* monoclinic β-Ga2O3 (C2/m) with 8.33% of the Ga atoms replaced by W (3.2×10²¹ cm⁻³), periodic array of neutral dopants, site beside 6 O, at the undoped r2SCAN lattice, a competing form, site symmetry m: r²SCAN (remark: not checked against measurements) energy relative to the preferred form with site symmetry m 0.47 eV, mean bond distance between the tungsten atom and its first neighbours 2.077 Å, shortest nearest-neighbour bond length at the tungsten atom 2.027 Å, longest first-neighbour distance around the tungsten atom 2.126 Å, W off-centering distance 0.01 Å, magnetic moment per dopant atom 1.25 μ_B
* hexagonal SiC (4H, P6₃mc) with 1.0×10²¹ Te atoms/cm³ occupying 2.08% of the C positions, periodic array of neutral dopants, site beside 4 Si (hexagonal), at the undoped r2SCAN lattice, second-lowest competing form, site symmetry 3m: r²SCAN (remark: not checked against measurements) energy relative to the preferred form with site symmetry m 0.24 eV, mean bond distance between the tellurium atom and its first neighbours 2.377 Å, shortest nearest-neighbour bond length at the tellurium atom 2.360 Å, longest first-neighbour distance around the tellurium atom 2.383 Å, Te off-centering distance 0.05 Å
* hexagonal SiC (4H, P6₃mc) with 1.3×10²¹ N atoms/cm³ occupying 2.78% of the Si positions, periodic array of neutral dopants, site beside 4 C (quasi-cubic), at the undoped r2SCAN lattice, third-lowest competing form, site symmetry 3m: r²SCAN (remark: not checked against measurements) energy relative to the preferred form with site symmetry m 0.38 eV, mean bond distance between the nitrogen atom and its first neighbours 1.777 Å, shortest nearest-neighbour bond length at the nitrogen atom 1.686 Å, longest first-neighbour distance around the nitrogen atom 1.807 Å, N off-centering distance 0.04 Å, magnetic moment per dopant atom 0.53 μ_B
* crystalline Si3Ge (P-4m2) with 7.5×10²⁰ cm⁻³ of N impurities at 2.08% Si-site occupancy, ordered alloy, periodic array of neutral dopants, site beside 4 Si, at the undoped r2SCAN lattice, second-lowest competing form, moved to the site beside 2 Si and 2 Ge, site symmetry mm2: r²SCAN (remark: not checked against measurements) energy relative to the preferred form with site symmetry m 0.37 eV, mean bond distance between the nitrogen atom and its first neighbours 2.094 Å, shortest nearest-neighbour bond length at the nitrogen atom 1.938 Å, longest first-neighbour distance around the nitrogen atom 2.250 Å, N off-centering distance 0.11 Å
* monoclinic β-Ga2O3 (C2/m) with 4.17% of the Ga atoms replaced by B (1.6×10²¹ cm⁻³), periodic array of neutral dopants, site beside 4 O, at the undoped r2SCAN lattice, a competing form, site symmetry m: r²SCAN (remark: not checked against measurements) energy relative to the preferred form with site symmetry m 0.20 eV, mean bond distance between the boron atom and its first neighbours 1.547 Å, shortest nearest-neighbour bond length at the boron atom 1.519 Å, longest first-neighbour distance around the boron atom 1.622 Å, B off-centering distance 0.07 Å
* InGaZnO4 (space group R3m) doped with 3.1×10²¹ cm⁻³ B on 25% of the In sites, crystal with Ga and Zn in separate layers, periodic array of neutral dopants, at the undoped r2SCAN lattice, a competing form, site symmetry 3m: r²SCAN (remark: not checked against measurements) energy relative to the preferred form with site symmetry m 0.58 eV, mean bond distance between the boron atom and its first neighbours 2.176 Å, shortest nearest-neighbour bond length at the boron atom 1.424 Å, longest first-neighbour distance around the boron atom 2.929 Å, B off-centering distance 0.98 Å
* SnO2:Se (P42/mnm, 2.08% of the O sublattice, [Se] = 1.1×10²¹ cm⁻³), periodic array of neutral dopants, at the undoped r2SCAN lattice, a competing form, site symmetry mm2: r²SCAN (remark: not checked against measurements) energy relative to the preferred form with site symmetry m 0.23 eV, mean bond distance between the selenium atom and its first neighbours 2.364 Å, shortest nearest-neighbour bond length at the selenium atom 2.337 Å, longest first-neighbour distance around the selenium atom 2.377 Å, Se off-centering distance 0.10 Å